First-principles data

[GGA-PBEsol] LiCuAl10O16 (lithium copper aluminum oxide) [P2/m, No. 10], neutral Al vacancy (site 2 of 5), supercell of 28 atoms: average displacement of first-nearest-neighbor atoms away from the defect site = 0.186 Å, maximum change in position of a host atom = 0.241 Å